Calculated properties

compound & space group & method & colour CIELAB (L*) & colour CIELAB (a*) & colour CIELAB (b*) & colour CIELAB (C*) \\
\hline
Zr₄MoAl₃ & P4/mmm, no. 123 & r2SCAN & 80 & -3 & 2 & 3 \\
YSc₃Ir₂ & Pmc2₁, no. 26 & r2SCAN & 73 & 2 & -1 & 2 \\